Computed values

crystal; functional; remark; migration barrier on the upper terrace, by hopping [eV]; diffusion barrier for hopping along the lower step edge [eV]; hopping barrier for interlayer transport down the step, measured from the upper-edge site [eV]; Schwoebel barrier for hopping over the step edge (descent saddle less terrace saddle) [eV]; interlayer diffusion barrier by the exchange (push-out) mechanism, from the upper step edge [eV]; Ehrlich–Schwöbel barrier via atomic exchange (saddle-point energy at the step minus that on the terrace) [eV]
one Sn adatom at the triangular-microfaceted B step of the Au(111) surface; r2SCAN+rVV10; this method missed its lab check on barriers; 0.086; 0.323; 0.437; 0.319; 0.080; -0.038